{"formula": "Au3Sr2As", "sg": "Fmmm", "xc": "r2SCAN+rVV10", "net magnetization [Bohr magnetons per atom]": 0.00}
{"formula": "Sc2Ti2N3", "sg": "C2/m", "xc": "r2SCAN+DMFT at 600 K", "relative change in resistivity for a tenfold reduction in the assumed scattering rate [%]": 87}
{"formula": "AlIn7P8", "sg": "F-43m", "xc": "hybrid DFT (HSE06)", "calculated bandgap energy [eV]": 1.64}
{"formula": "Ca2Ga2SiO8H2", "sg": "I-42m", "xc": "r2SCAN+rVV10", "net magnetization [Bohr magnetons per atom]": 0.00}
{"formula": "Tl3VSe4", "sg": "I-43m", "xc": "r2SCAN+rVV10", "cell volume per atom [Å3/atom]": 28.9}
{"formula": "stannite-type SnZnCu2S4", "xc": "ensemble Monte Carlo (on r2SCAN's valleys corrected by HSE06)", "electron ⟨v⟩ over the first 50 nm travelled at F = 100 kV/cm [10⁷ cm/s]": 2.31, "v_drift (electrons, F = 100 kV/cm) [10⁷ cm/s]": 0.90}
{"formula": "KCu2H3P2O8F2", "sg": "C2/m", "xc": "r2SCAN+U", "calculated density [g/cm³]": 3.32, "energy relative to competing phases [meV/atom]": 2}
{"formula": "stannite ZnCu2SiTe4", "sg": "I-42m", "xc": "AMSET without the carriers' screening of phonons (r2SCAN's bands fitted to HSE06's, with spin-orbit coupling)", "μ_h (AMSET, 600 K) [cm²/(V s)]": 122, "maximum p-type power factor at 600 K from AMSET [μW/(cm K²)]": 29.9, "Seebeck coefficient calculated with AMSET at 600 K and a hole concentration of 10¹⁹ cm⁻³ [μV/K]": 345, "peak p-type ZT at 600 K with an assumed lattice thermal conductivity": 1.04, "AMSET-calculated p-type mobility at 600 K along the axis with the second-highest mobility [cm²/(V s)]": 120, "polar optical phonon scattering rate of holes in the pure crystal at 600 K [per ps]": 29.1}
{"formula": "LuInO3", "sg": "Ibca", "case": "temperature: 300", "xc": "DFT (r2SCAN)", "lattice thermal conductivity κ_L in the c direction at 300 K from the phonon BTE with the r2SCAN functional [W m-1 K-1]": 9.69}
{"formula": "GaInTe", "sg": "P3m1", "xc": "r2SCAN+rVV10", "formation energy [eV atom⁻¹]": -0.18}
{"formula": "Sr3As2O8", "sg": "R-3m", "xc": "r2SCAN+rVV10", "calculated density [g/cm³]": 5.04, "energy relative to competing phases [meV/atom]": -174, "E_coh [eV atom⁻¹]": 5.26}
{"formula": "Ag2ZnSiTe4", "sg": "I-4", "xc": "hybrid DFT (HSE06)", "calculated bandgap energy [eV]": 1.56}